First-principles data

At the PET-OMat-S (machine-learned potential) level, PtNi₄CuAl₆ (Pm) (+1% uniaxial strain along [010]) shows a cell volume per atom of 12.7 Å3/atom.
At the PET-OMAD-S (machine-learned potential) level, ScTi₆V (P-6m2) shows a cell volume per atom of 16.8 Å3/atom.